Computed values

crystal  symmetry  case  method  remark  ⁹¹Zr dipolar hyperfine term T (A∥ = a_iso + 2T) [MHz]
baddeleyite (zirconium oxide)  -  Ta-for-Zr substitution adjacent to a Sr-for-Zr substitution, charge 0, spin 1/2, about C1 symmetry, nucleus: Zr with 7 O at 2.03 to 2.47 Å, 2.04 Å from the atom with the most spin  PBEsol on HSE06 geometries  this charge is never the stable one; the isotropic part lacks core polarization  0.59
hafnium zirconate (HfZrO4)  Pc, no. 7  vacancy on the O sublattice adjacent to a W-for-Hf substitution, polar orthorhombic phase, Hf and Zr in alternate (001) planes, charge -1, spin 1/2, on the O site with 1 Hf and 2 Zr at a mean 2.11 Å, about C1 symmetry, nucleus: Zr with 6 O at 2.02 to 2.27 Å, 3.1 Å from the atom with the most spin  DD-PBE0 on HSE06 geometries  hardly checked against measurements for such a metal; this charge is never the stable one; the ground state is unsure; the isotropic part lacks core polarization  -1.88